Simulation summary

## reaction H2* → 2 H* on Ir(111) precovered with 2.5 Me-amd per nm², 1.61 nm² cell, Me-amd: N,N'-dimethylacetamidinate
optB88-vdW//rev-vdW-DF2 results
remark: not checked against measurements
energy change of the surface reaction, each species adsorbed on its own: -0.78 eV

## reaction AlH(N(CH3)3)* → Al(N(CH3)3)* + H* on Al-terminated Ni2Al3(10-11)
RPBE//rev-vdW-DF2 results
remark: this method puts whole depositions too far uphill
energy change of the surface reaction, each species adsorbed on its own: -0.38 eV

## F-terminated α-Al2O3(0001) (15.3 F/nm²), ligand transfer F* + Si(CH3)3(OCH3) → OCH3* + SiF(CH3)3, which hands OCH3 to a top Al atom (originally bonded to 3 O and 3 F), 1.37 nm^2 surface supercell
rev-vdW-DF2//r²SCAN+rVV10 results
remark: not checked against measurements; a surface atom is also pulled from its site; the product has a lower form
reaction energy from the separated reactants to the separated products: 2.19 eV
E_des(product): 1.00 eV

## reaction Si3H8* → SiH3SiH2SiH2* + H* on Si-terminated tetragonal MoSi2(112) precovered with 1.8 C6H6 per nm², cell cross-section 1.65 nm^2
rev-vdW-DF2 results
remark: not checked against measurements; an adsorbed state may be short-lived
energy change of the surface reaction, each species adsorbed on its own: -0.68 eV